formula	symmetry	system	functional	remark	result	expt.
tetragonal HfIr5Al4 intermetallic	No. 123	(1 1 0) facet, 6.3 Å film	r2SCAN meta-GGA	-	work function 4.85 eV	-
monoclinic AlPS4	No. 12	2D sheet, 3 layers	r²SCAN+D3(BJ)	-	computed band gap 2.37 eV	-
orthorhombic ordered W0.75Mo0.25Ru3	No. 25	neutral tungsten antisite on the ruthenium site (site 2 of 8), 32-atom cell	HSE06 hybrid DFT	-	density of states within about 0.4 eV of the Fermi energy 0.738 states/eV per atom	-
trigonal hafnium zirconium tin selenide (HfZrSn2Se8)	No. 164	substitutional phosphorus impurity at the selenium site (site 2 of 4), 1 in 24	rev-vdW-DF2	doubtful	ΔE_sub 1.73 eV	-
monoclinic lanthanum iridium rhodium oxide (La6IrRhO14)	No. 12	-	PBEsol+SOC	doubtful	computed band gap 0.00 eV	-
Ca4GeS5	-	slab model of the (100) surface, about 9 Å thick (on the ordered crystal's own axes)	TM	-	conduction band minimum below the vacuum level 2.04 eV	-
chalcopyrite ZnSnAs2	-	substitutional manganese impurity at the zinc site, 1 in 8	DFT (PBEsol)	-	ΔE_sub 1.01 eV	-
cubic MnRhNiGa intermetallic	No. 216	(1 1 0) facet, 8.3 Å film	HSE03	-	density of states within about 0.2 eV of the Fermi energy 0.325 states/eV per atom; electron spin polarization in an energy window around E_F 15.52 %; largest local spin magnetic moment μ_spin 4.360 μ_B	-
monoclinic rubidium selenide (Rb2Se5)	No. 12	(0 1 0) facet, 21.2 Å film	HSE06 hybrid DFT	-	computed E_g^dir 1.576 eV	-
Ti2TaFe	P4/mmm	(110) surface, 8.4 Å film	PET-OMat-S (machine-learned potential)	-	γ_surf 1.96 J/m^2	-
trigonal hafnium niobium vanadium nitride (HfNb3V2N6)	No. 156	neutral nitrogen vacancy (site 1 of 6), 48-atom cell	HSE12s	-	density of states within about 0.4 eV of the Fermi energy 0.252 states/eV per atom	-
monoclinic Ca2Ir2InSn3 intermetallic	No. 8	(0 1 0) facet, 6.5 Å film	r2SCAN meta-GGA	-	γ_surf 1.16 J/m^2	-
Cr3MoC2	Fmm2	-	RPA@r²SCAN	-	ΔE_f 0.11 eV/atom	-
CaRuGa2	Pnma	(001) surface, 8.8 Å film	HISS	-	computed band gap 0.00 eV	-
cubic Ti2Co intermetallic	No. 227	substitutional zirconium impurity at the titanium site (6-fold site), 1 in 16	HSE06 hybrid DFT	-	ΔE_sub 0.23 eV	-
Mn2Ga2Si	P-3m1	(0001) surface, 14.9 Å film	DFT (PBEsol)	-	work function 4.50 eV	-
NbRu2Al	Fm-3m	-	SCAN	-	density of states within about 0.4 eV of the Fermi energy 0.063 states/eV per atom	-
YWAs3	P21/m	-	MS-B86bl	-	ΔE_f -0.15 eV/atom	-
hexagonal MoAl5 intermetallic	No. 182	substitutional titanium impurity at the molybdenum site, 1 in 6	r2SCAN meta-GGA	-	density of states within about 0.4 eV of the Fermi energy 0.259 states/eV per atom	-
monoclinic gold indium antimonide (Au6In3Sb2)	No. 14	(0 0 1) facet, 4.9 Å film	HSE06 hybrid DFT	doubtful: the cells may differ in a second way, such as a distortion that only some of them made, so their differences needn't come from the stated change	work function 4.41 eV	-
rhombohedral Fe3Ga2 intermetallic	No. 166	(11-20) facet, 6.1 Å film	HSE12	doubtful: the cells may be in different spin or electronic states, so their differences needn't come from the stated change	net spin moment 1.71 μB/atom	-
hexagonal Zr10Ga3Bi3 intermetallic	No. 189	neutral gallium vacancy, 32-atom cell, from the pure elements	PET-MAD-S 1.6 (machine-learned potential)	-	ΔE_f 3.48 eV	-
HgZnC4N4S4	P1	As substituting for S, 1 in 8	DFT (PBEsol)	doubtful: it relaxed to a cell whose proportions differ from the given one's by over 8%	M_tot per cell 1 μ_B; largest local spin magnetic moment μ_spin 0.217 μ_B	-
GeSi3	P3m1	Al substituting for Si (site 3 of 6), 1 in 24	AM05	doubtful: it includes the strain energy of another functional's geometry	ΔE_sub 0.88 eV	-
monoclinic K2MoO2S2	No. 15	(0 0 1) facet, 12.3 Å film	r²SCAN+rVV10	-	conduction band minimum below the vacuum level 3.59 eV	-
NiAs-type MgTe	P63/mmc	-	DFT (PBEsol)	-	bulk elastic modulus 50 GPa	-
SiSe	Cmc21	sheet, 3 layers	DFT-LDA	-	conduction band minimum below the vacuum level 4.13 eV	-
monoclinic NbMo3S3Se5	No. 8	substitutional tellurium impurity at the selenium site (site 3 of 5), 1 in 10	mBEEF	doubtful: it includes the strain energy of another functional's geometry	ΔE_sub 0.51 eV	-
tetragonal BaIrPdIn2 intermetallic	No. 129	(1 0 0) facet, 4.7 Å film	r²SCAN+SOC	doubtful: it includes the strain energy of another functional's geometry	γ_surf 0.68 J/m^2	-
trigonal B6P2AsSb3	No. 156	neutral antimony vacancy (site 2 of 3), 48-atom cell, from the pure elements	DFT (PBEsol)	-	ΔE_f 4.41 eV	-
orthorhombic Sb2Se3	Pnma	-	HSE06+D3	-	computed band gap 1.43 eV	band gap = 1.2 eV (orthorhombic, 0 K, approximate)
tetragonal Mg6LaCu2 intermetallic	No. 123	substitutional calcium impurity at the magnesium site (site 2 of 3), 1 in 24	BLYP	-	density of states within about 0.4 eV of the Fermi energy 0.569 states/eV per atom	-